Calculated properties

When Ge2HfO4 (P42/mbc) is calculated with r2SCAN+rVV10, the formation energy is -2.3 eV/atom. We ran r²SCAN on Li2MgSnTe4 (#10) and found that its formation energy is -0.7 eV/atom. We ran optB88-vdW on Pd3InCu2 (#164) and found that its formation energy is -0.1 eV/atom. When LaMgZn2Al2 (#164) is calculated with MACE-MPA-0 (machine-learned potential), the formation energy is -0.3 eV/atom. We ran r²SCAN on CdZnTe2 (#122) and found that its formation energy is -0.6 eV/atom. We ran PET-MAD-S 1.6 (machine-learned potential) on Ga3B2As4Sb (#8) and found that its formation energy is -0.1 eV/atom. When Sc2WB6 (P6/mmm) is calculated with LDA, the formation energy is -0.9 eV/atom. We ran TPSS on Ca3SeSi3 (Cmmm) (remark: doubtful: it includes the strain energy of another functional's geometry) and found that its formation energy is -0.5 eV/atom. We ran mBEEF on Zn4SSe2Te (#25) (remark: doubtful: it includes the strain energy of another functional's geometry) and found that its formation energy is -0.7 eV/atom. When La2AlGaO6 (#148) is calculated with HSE, the formation energy is -3.1 eV/atom. When BeHgCdSe3 (#44) is calculated with PET-OMat-S (machine-learned potential), the formation energy is -0.5 eV/atom. When CsRb2YI6 (R3) is calculated with SOGGA, the formation energy is -1.6 eV/atom.